1. P_Si substitution at the CSL Σ5 (310)[001] symmetric tilt boundary in CaF2-structured NiSi2, areal solute density 1/0.92 nm⁻²: r2SCAN (remark: not checked against measurements) lowest segregation energy, referenced to a substitutional site in bulk NiSi2 (negative values favour segregation) -0.88 eV